First-principles data

formula  space group  system  theory  V/N [A^3/atom]
Zn2HgSeTe2  Cm  -  Stillinger-Weber (force field)  28.0
CdPb₄STe₄  R3̄m  +1% uniaxial strain along [1-100]  r²SCAN+rVV10  31.2
chalcopyrite BeCN₂  -  -  PBEsol  6.1
Zn₂CdMgS₄  P4̄2m  -1% biaxial strain in the (001) plane  PET-OMAD-S (machine-learned potential)  21.2